optB86b-vdW predicts that a bilayer of H-WSeTe (Te-W-Se from the bottom) on H-WSeTe (Se-W-Te from the bottom) in AbA CbC stacking (sites lettered from the bottom, anions in capitals) (remark: not checked against measurements) has an interlayer shear mode of rigid layers of 5.9 cm^-1 and an interlayer breathing frequency ω_LB in the rigid-layer model of 20.9 cm^-1.

r²SCAN+rVV10 gives a parallel bilayer of CdI2-type ZnBr2 on GaSe in AbbA CaB stacking (anion positions in capital letters, lowest plane first, strained to remove the lattice mismatch) (remark: not checked against measurements; rough, as the fitted sliding curve is poor) an interlayer shear mode of rigid layers of 12.8 cm^-1.

r²SCAN+rVV10 gives an antiparallel ZnBr2/HfSe2 heterobilayer (CdI2-type ZnBr2 on top) in AbC AcB stacking (anion positions in capital letters, lowest plane first, strained to remove the lattice mismatch) (remark: not checked against measurements; rough, as the fitted sliding curve is poor) an interlayer shear mode of rigid layers of 13.7 cm^-1.

r²SCAN+rVV10 gives an antiparallel bilayer of CdI2-type ZnI2 with AbC AcB stacking (sites labeled bottom to top, uppercase for anions and lowercase for cations) (remark: rough, as the fitted sliding curve is poor) an interlayer shear mode of rigid layers of 11.7 cm^-1.